Simulation summary

1. clean amorphous InGaZnO4, surface Ga atom (bonded to 3 O, and to N of the adsorbate; 1.9 Å below the adsorbate-free surface's top heavy atom) beside intact adsorbed Ta(NMe2)5, surface concentration Γ = 0.86 nm⁻²: HSE06 ΔSCF on r2SCAN+rVV10 geometries (remark: its lab check passed, but had no case like this; one small patch, and a learned potential made the glass; partly dissociated, with a bond stretched by over 18%; its calibration, in a metal, may not carry over; at best metastable, as a reacted form is lower; a bond of the surface opens) Ga 2p3/2 XPS peak position on a binding-energy scale zeroed at the adsorbate-free surface's vacuum level and calibrated with one measured line 1122.93 eV